| Crystal | Case | Functional | Remark | Standard reduction potential E° versus the standard hydrogen electrode [V] |
|---|---|---|---|---|
| half-cell reaction [As(C₆H₄O₂)(OH)₄]⁻ + 2 H⁺ + 2 e⁻ ⇌ [AsO(C₆H₄O₂)]⁻ + 3 H₂O (aqueous) | ligand, in any protonation state: catecholate | ωB97M-V/SMD//B3LYP-D4 with 12 explicit outer waters | the method's mean absolute error on like measurements is 0.19 V | 0.42 |
| aqueous [TiF(H₂O)₅]³⁺ + e⁻ → [TiF(H₂O)₅]²⁺ | - | PBE0-D3(BJ)/SMD//B3LYP-D4 with 12 explicit outer waters | the method's mean absolute error on like measurements is 0.19 V | 0.76 |